First-principles data

alpha-quartz SiO2 [P3221], B on Si's site next to C on O's site, in its lowest form at each charge
functional: DD-r²SCAN
remark: the supercell may bias an open shell's anisotropy; not checked against measurements
formation energy sensitivity to equibiaxial tensile strain in the (001) plane for the defect with charge 0, ∂E_form/∂ε: 146 meV/%
strain derivative of the defect formation energy for uniaxial stress along [100] (tensile strain positive), charge state 0, minimum over defect orientations: 25 meV/%
maximum ∂E_form/∂ε over orientations, uniaxial tension along [100] with lateral relaxation, charge state 0: 137 meV/%

HfO2 [No. 29], Al dopant on a Hf site adjacent to a N dopant on an O site, lowest-energy structure taken separately for each charge
functional: HSE06 hybrid DFT
remark: the supercell may bias an open shell's anisotropy; not checked against measurements
∂E^f/∂ε_biax, (001) plane, tensile ε > 0, q = +1, E_F = VBM: -7 meV/%
rate of change of formation energy with axial tensile strain, stress applied along [100] only, charge +1, electron chemical potential at the valence band maximum: -1 meV/%

InGaZnO4 [P2/m], interstitial F, with its cations ordered, in its lowest form at each charge
functional: DD-r²SCAN
remark: the supercell may bias an open shell's anisotropy; not checked against measurements
formation energy sensitivity to equibiaxial tensile strain in the (001) plane for the defect with charge 0, ∂E_form/∂ε: -186 meV/%
strain coefficient of the formation energy for uniaxial stress along [100], tension positive, charge state q = 0: -43 meV/%

theta-Al2O3, Mg dopant on an Al site, lowest-energy structure taken separately for each charge
functional: DD-r²SCAN
remark: the supercell may bias an open shell's anisotropy; not checked against measurements
formation energy sensitivity to equibiaxial tensile strain in the (001) plane for the defect with charge 0, ∂E_form/∂ε: -133 meV/%
strain coefficient of the formation energy for uniaxial stress along [100], tension positive, charge state q = 0: -29 meV/%

monoclinic ZrO2 [P21/c], C on O's site, in its lowest form at each charge
functional: DD-r²SCAN
remark: the supercell may bias an open shell's anisotropy; not checked against measurements
∂E^f/∂ε_biax, (001) plane, tensile ε > 0, q = +3, E_F = VBM: -37 meV/%
rate of change of formation energy with axial tensile strain, stress applied along [100] only, charge +3, electron chemical potential at the valence band maximum: 81 meV/%

monoclinic Ga2O3, N dopant on an O site adjacent to a Ga-site vacancy, lowest-energy structure taken separately for each charge
functional: r2SCAN meta-GGA
remark: the supercell may bias an open shell's anisotropy; not checked against measurements
∂E^f/∂ε_biax, (001) plane, tensile ε > 0, q = +3, E_F = VBM: 98 meV/%
rate of change of formation energy with axial tensile strain, stress applied along [100] only, charge +3, electron chemical potential at the valence band maximum: 3 meV/%

cubic Y2O3, O-site vacancy, lowest-energy structure taken separately for each charge
functional: r2SCAN meta-GGA
remark: the supercell may bias an open shell's anisotropy; not checked against measurements
(dE_f/dε_∥)_min over orientations, (001) biaxial strain, tension positive, q = +1, E_F = E_VBM: -10 meV/%
(dE_f/dε_∥)_max over orientations, (001) biaxial strain, tension positive, q = +1, E_F = E_VBM: -8 meV/%
rate of change of the formation energy with uniaxial-stress tensile strain along [110], q = +1, Fermi energy at the valence band edge, lowest value over orientations: -14 meV/%
maximum strain derivative of the defect formation energy over orientations, uniaxial tension along [110], charge state +1, Fermi level at the VBM: 8 meV/%

beta-Si3N4 [P63/m], Tc on Si's site, in its lowest form at each charge
functional: HSE06 hybrid DFT
remark: the supercell may bias an open shell's anisotropy; not checked against measurements
∂E^f/∂ε_biax, (001) plane, tensile ε > 0, q = +1, E_F = VBM: -128 meV/%
rate of change of the formation energy with uniaxial-stress tensile strain along [100], q = +1, Fermi energy at the valence band edge, lowest value over orientations: -88 meV/%
maximum strain derivative of the defect formation energy over orientations, uniaxial tension along [100], charge state +1, Fermi level at the VBM: 6 meV/%

bixbyite In2O3, interstitial H adjacent to interstitial O, lowest-energy structure taken separately for each charge
functional: HSE06 hybrid DFT
remark: the pair may not be bound; the supercell may bias an open shell's anisotropy; not checked against measurements
(dE_f/dε_∥)_min over orientations, (001) biaxial strain, tension positive, q = +2, E_F = E_VBM: -188 meV/%
(dE_f/dε_∥)_max over orientations, (001) biaxial strain, tension positive, q = +2, E_F = E_VBM: -136 meV/%
rate of change of the formation energy with uniaxial-stress tensile strain along [110], q = +2, Fermi energy at the valence band edge, lowest value over orientations: -100 meV/%
maximum strain derivative of the defect formation energy over orientations, uniaxial tension along [110], charge state +2, Fermi level at the VBM: -18 meV/%

Si2N2O [No. 36], Mn dopant on a Si site, lowest-energy structure taken separately for each charge
functional: r2SCAN meta-GGA
remark: the supercell may bias an open shell's anisotropy; not checked against measurements
∂E^f/∂ε_biax, (001) plane, tensile ε > 0, q = -2, E_F = VBM: -261 meV/%
rate of change of formation energy with axial tensile strain, stress applied along [100] only, charge -2, electron chemical potential at the valence band maximum: -145 meV/%

rutile GeO2 [P42/mnm], F on O's site next to N on O's site, in its lowest form at each charge
functional: DD-r²SCAN
remark: the supercell may bias an open shell's anisotropy; not checked against measurements
∂E^f/∂ε_biax, (001) plane, tensile ε > 0, q = +1, E_F = VBM: -63 meV/%
rate of change of formation energy with axial tensile strain, stress applied along [100] only, charge +1, electron chemical potential at the valence band maximum: -16 meV/%

hexagonal La2O3 [No. 164], Al dopant on a La site adjacent to a F dopant on an O site, lowest-energy structure taken separately for each charge
functional: DD-r²SCAN
remark: the supercell may bias an open shell's anisotropy; unreliable, as a carrier is only weakly bound; not checked against measurements
formation energy sensitivity to equibiaxial tensile strain in the (001) plane for the defect with charge 0, ∂E_form/∂ε: 167 meV/%
strain derivative of the defect formation energy for uniaxial stress along [100] (tensile strain positive), charge state 0, minimum over defect orientations: 7 meV/%
maximum ∂E_form/∂ε over orientations, uniaxial tension along [100] with lateral relaxation, charge state 0: 55 meV/%

cassiterite (SnO2), Ga dopant on a Sn site adjacent to an O-site vacancy, lowest-energy structure taken separately for each charge
functional: HSEsol
remark: the supercell may bias an open shell's anisotropy; not checked against measurements
∂E^f/∂ε_biax, (001) plane, tensile ε > 0, q = +2, E_F = VBM: 60 meV/%
rate of change of the formation energy with uniaxial-stress tensile strain along [100], q = +2, Fermi energy at the valence band edge, lowest value over orientations: 9 meV/%
maximum strain derivative of the defect formation energy over orientations, uniaxial tension along [100], charge state +2, Fermi level at the VBM: 14 meV/%

CaF2 [No. 225], Ca-site vacancy adjacent to interstitial H, lowest-energy structure taken separately for each charge
functional: HSE06 hybrid DFT
remark: the supercell may bias an open shell's anisotropy; not checked against measurements
biaxial strain coefficient of the defect formation energy ((001) plane, tensile positive), lowest value over all orientations, charge state 0: -122 meV/%
(dE_f/dε_∥)_max over orientations, (001) biaxial strain, tension positive, q = 0: -6 meV/%
strain derivative of the defect formation energy for uniaxial stress along [110] (tensile strain positive), charge state 0, minimum over defect orientations: -34 meV/%
maximum ∂E_form/∂ε over orientations, uniaxial tension along [110] with lateral relaxation, charge state 0: 3 meV/%

MgO [No. 225], Cr dopant on a Mg site, lowest-energy structure taken separately for each charge
functional: HSE06 hybrid DFT
remark: the supercell may bias an open shell's anisotropy; not checked against measurements
∂E^f/∂ε_biax, (001) plane, tensile ε > 0, q = +1, E_F = VBM: 14 meV/%
rate of change of formation energy with axial tensile strain, stress applied along [110] only, charge +1, electron chemical potential at the valence band maximum: 7 meV/%

anatase TiO2 [No. 141], Cr dopant on a Ti site, lowest-energy structure taken separately for each charge
functional: HSE06 hybrid DFT
remark: the supercell may bias an open shell's anisotropy; not checked against measurements
formation energy sensitivity to equibiaxial tensile strain in the (001) plane for the defect with charge 0, ∂E_form/∂ε: -2 meV/%
strain derivative of the defect formation energy for uniaxial stress along [100] (tensile strain positive), charge state 0, minimum over defect orientations: -36 meV/%
maximum ∂E_form/∂ε over orientations, uniaxial tension along [100] with lateral relaxation, charge state 0: 34 meV/%

ordered Hf0.5Zr0.5O2 [No. 7], Cu dopant on a Hf site, ordered alloy, ground-state structure in each charge state
functional: r2SCAN meta-GGA
remark: the supercell may bias an open shell's anisotropy; not checked against measurements
∂E^f/∂ε_biax, (001) plane, tensile ε > 0, q = -1, E_F = VBM: 36 meV/%
rate of change of formation energy with axial tensile strain, stress applied along [100] only, charge -1, electron chemical potential at the valence band maximum: 18 meV/%